| Compound | Space group | System | Method | Computed band gap [eV] |
|---|---|---|---|---|
| AgScAu₂Si₂ | Amm2, #38 | - | HSE | 0.00 |
| YRuIrGa₂ | I4̄m2, #119 | - | HSE | 0.00 |
| HfPdCuGe₂ | I4̄m2, #119 | - | HSE12s+SOC | 0.00 |
| KYSe₂ | R3̄m, #166 | - | HISS | 3.21 |
| TiSiO₄ | I4̄, #82 | biaxial ε_∥ = +1.5%, (001) plane | HSE | 5.79 |
| NbVF6 | I4/mmm | - | LDA+U | 0.00 |
| Pb2AlTaO6 | Fm-3m | -3% biaxial strain in the (001) plane, other dimensions held | MS2 | 2.49 |
| Co₄P₄SeS₃ | R3, #146 | - | mBEEF | 1.44 |